crystal	symmetry	theory	result
Al$_2$CaIr	Cmcm, #63	r2SCAN	mean Bader charge (Ca) 1.39 e; mean Bader charge (Ir) -4.24 e; mean Bader charge (Al) 1.42 e
CsSb(PO4)2	P-3	r2SCAN	mean Bader charge (Cs) 0.92 e; mean Bader charge (Sb) 3.26 e; mean Bader charge (P) 3.88 e; mean Bader charge (O) -1.49 e
Nb6MnGa2	P-62m	r2SCAN	mean Bader charge (Nb) 0.57 e; mean Bader charge (Mn) -1.13 e; mean Bader charge (Ga) -1.14 e
Ba$_2$CuMgZn$_2$	Ibam, #72	r2SCAN	mean Bader charge (Ba) 1.01 e; mean Bader charge (Mg) 1.11 e; mean Bader charge (Cu) -0.51 e; mean Bader charge (Zn) -1.31 e
PdSe$_3$U	Pnma, #62	r2SCAN	mean Bader charge (Pd) 0.16 e; mean Bader charge (U) 2.00 e; mean Bader charge (Se) -0.72 e
HfNTi	Cmmm, #65	r2SCAN	mean Bader charge (Hf) 0.94 e; mean Bader charge (Ti) 1.09 e; mean Bader charge (N) -2.03 e
FeGe$_2$Mn$_3$	Ibam, #72	r2SCAN	mean Bader charge (Mn) 0.57 e; mean Bader charge (Fe) 0.09 e; mean Bader charge (Ge) -0.90 e
V3Sn	Cmcm	r2SCAN	mean Bader charge (V) 0.36 e; mean Bader charge (Sn) -1.09 e
GaHf$_2$Rh$_3$	P$\bar{3}$m1, #164	r2SCAN	mean Bader charge (Hf) 1.72 e; mean Bader charge (Rh) -1.23 e; mean Bader charge (Ga) 0.25 e
Pt7Ga3	C2/m	r2SCAN	mean Bader charge (Pt) -0.42 e; mean Bader charge (Ga) 0.97 e
Ca$_2$IrN$_2$Ni	P4$_2$/mnm, #136	r2SCAN	mean Bader charge (Ca) 1.46 e; mean Bader charge (Ni) 0.18 e; mean Bader charge (Ir) -0.27 e; mean Bader charge (N) -1.41 e
NiO$_9$P$_2$Sb	Pnma, #62	r²SCAN+U	mean Bader charge (Ni) 1.58 e; mean Bader charge (Sb) 3.20 e; mean Bader charge (P) 3.88 e; mean Bader charge (O) -1.39 e
Ru$_4$Sn$_6$Y	I$\bar{4}$2m, #121	r2SCAN	mean Bader charge (Y) 1.74 e; mean Bader charge (Ru) -0.84 e; mean Bader charge (Sn) 0.27 e
Ru$_2$SiSn	P4/mmm, #123	r2SCAN	mean Bader charge (Ru) -0.66 e; mean Bader charge (Sn) 0.58 e; mean Bader charge (Si) 0.74 e
Ag$_3$Mg$_6$Rh	P2$_1$/m, #11	r2SCAN	mean Bader charge (Mg) 1.49 e; mean Bader charge (Rh) -3.38 e; mean Bader charge (Ag) -1.86 e
K(O2)4	P1	r2SCAN	mean Bader charge (K) 0.91 e; mean Bader charge (O) -0.11 e